α-quartz germanium dioxide, Ge-site vacancy, charge -3, spin 1/2, about C1 symmetry, nucleus: Ge with 4 O at 1.73 to 1.77 Å, 1.77 Å from the atom with the most spin
functional: r2SCAN on HSE06 geometries
remark: this charge is never the stable one; the isotropic part lacks core polarization
⁷³Ge Fermi contact hyperfine interaction: 27.6 MHz
⁷³Ge dipolar hyperfine constant T (A∥ = a_iso + 2T): 0.51 MHz

diamond cubic silicon (Fd-3m), substitutional Ge impurity adjacent to a Si self-interstitial, charge +1, spin 1/2, about Cs symmetry, nucleus: Ge with 4 Si at 2.39 to 2.43 Å, part of the defect, 3.09 Å from the atom with the most spin
functional: HSE06 hybrid DFT
remark: this charge is never the stable one; the isotropic part lacks core polarization
⁷³Ge Fermi contact hyperfine interaction: -9.57 MHz
⁷³Ge dipolar hyperfine constant T (A∥ = a_iso + 2T): -0.61 MHz

diamond-cubic germanium, lattice vacancy, at the measured lattice, charge -1, spin 1/2, about Cs symmetry, nucleus: Ge with 4 Ge at 2.45 to 2.47 Å, 4.2 Å from the atom with the most spin, mean of 2 alike
functional: DD-PBE0 on HSE06 geometries
remark: probably depends on the cell's size; sensitive to the k-mesh; rough, as it's sensitive to the k-mesh; the isotropic part lacks core polarization
⁷³Ge Fermi contact hyperfine interaction: -5.79 MHz
⁷³Ge dipolar hyperfine constant T (A∥ = a_iso + 2T): -2.08 MHz

zinc-blende SiGe (F-43m), H interstitial, an ordered alloy, charge 0, spin 1/2, about C3v symmetry, nucleus: Ge with 4 Si at 2.40 to 2.42 Å, 4.0 Å from the atom with the most spin, mean of 3 alike
functional: PBEsol on HSE06 geometries
remark: this charge is never the stable one; probably depends on the cell's size; sensitive to the k-mesh; the isotropic part lacks core polarization
⁷³Ge Fermi contact hyperfine interaction: -1.33 MHz
⁷³Ge dipolar hyperfine constant T (A∥ = a_iso + 2T): -1.08 MHz

α-quartz SiO2 (P3221), Ge on Si's site next to N on O's site, charge 0, spin 1/2, about C1 symmetry, nucleus: Ge with 3 O at 1.73 Å and 1 N at 1.80 Å, part of the defect, 1.8 Å from the atom with the most spin
functional: HSE06 hybrid DFT
remark: the isotropic part lacks core polarization
⁷³Ge Fermi contact hyperfine interaction: 22.6 MHz
⁷³Ge dipolar hyperfine constant T (A∥ = a_iso + 2T): -0.65 MHz

β-silicon nitride, Ge dopant on a Si site adjacent to a N-site vacancy, charge 0, spin 1/2, on the N site with 3 Si at a mean 1.73 Å, about Cs symmetry, nucleus: Ge with 3 N at 1.90 to 1.95 Å, part of the defect, 2.71 Å from the atom with the most spin
functional: PBEsol on HSE06 geometries
remark: the isotropic part lacks core polarization
⁷³Ge Fermi contact hyperfine interaction: 45.1 MHz
⁷³Ge dipolar hyperfine constant T (A∥ = a_iso + 2T): -5.21 MHz